r2SCAN+D3(BJ)-ATM predicts that Ca2Sn3O8 in C2/m has a total (electronic + ionic) dielectric constant of 9.